| Crystal | Case | Theory | Remark | Bond length Br-Hf (to the surface) [Å] | Height above the adsorbate-free surface's top heavy atom [Å] |
|---|---|---|---|---|---|
| HfO₂ (amorphous, 6.7 surface F per nm²) | Br atom (bonded to Hf of the surface) of reacted HBr (split into Br (on Hf) and H (on O)), areal coverage of 0.84 per square nanometer | r²SCAN+rVV10 | one small patch, and a learned potential made the glass; the surface is metastable, as it has a lower form; other products may be lower | 2.62 | -1.1 |